Computed values

At the r2SCAN+rVV10 level, the reaction O-H* + SiH3(NiPr2) → O-SiH3* + HNiPr2 (first ligand exchange) on amorphous Al2O3 with 7.2 OH per nm² (1.11 nm² cell) (remark: one patch of a glass that a learned potential made) shows a length of the new Si-O bond in the product of 1.66 Å.